Simulation summary

Within HSE06-D3(BJ)//r2SCAN+rVV10, the reaction Si-H* + InCp → Si-In* + CpH (ligand exchange on a hydrogen-ended surface) on Si(100)-(2×1), with one H on each dimer atom (1.18 nm² cell) (remark: its k-points omit Γ, so the gap may be too wide) is found to have a slab LUMO energy relative to vacuum after the reaction step (any gaseous product removed) of -3.10 eV.
Within HSE06-D3(BJ)//r2SCAN+rVV10, the reaction O-H* + SiMe(OMe)3 + H2O → O-SiMe(OMe)2* + MeOH + H2O (first ligand exchange) on α-cristobalite SiO₂(101) with a single-silanol surface concentration of 4.9 × 10¹⁴ cm⁻² (cell area 1.63 nm²) is found to have a slab LUMO energy relative to vacuum after the reaction step (any gaseous product removed) of -1.16 eV.